Ag2Te3 (P2_12_12) was studied in r²SCAN+rVV10 (remark: without LO-TO splitting), where its maximum zone-center phonon frequency (no LO-TO splitting) equals 161 cm-1. As2O (Pmn21) was studied in r²SCAN+rVV10 (remark: without LO-TO splitting), where its maximum zone-center phonon frequency (no LO-TO splitting) equals 643 cm-1. Within r²SCAN, Bi2HgSe2Cl4 (C2/m) (remark: without LO-TO splitting) is found to have a maximum zone-center phonon frequency (no LO-TO splitting) of 251 cm-1. CsTa(BO3)2 (R3m) was studied in r²SCAN (remark: without LO-TO splitting), where its maximum zone-center phonon frequency (no LO-TO splitting) equals 1229 cm-1.